MgIn3 (Pm-3m); DFT-PBEsol; bulk modulus 46 GPa
Ga4N3P (P-43m); GFN1-xTB (tight binding); bulk modulus 85 GPa
Al3AsSb2 (I-4m2); DFT-PBE; bulk modulus 54 GPa
N4PSc4Ti (Cm); MACE-MPA-0 (machine-learned potential); bulk modulus 133 GPa
ordered AlP0.4As0.6 (Cm); GFN1-xTB (tight binding); bulk modulus 68 GPa
AlInMg3O6 (R3m); SevenNet-l3i5 (machine-learned potential); bulk modulus 132 GPa
CsF3Mo (Pm-3m); CHGNet 0.3.0 (machine-learned potential); bulk modulus 70 GPa
CoPtSi4 (R-3m); PET-OMat-S (machine-learned potential); bulk modulus 163 GPa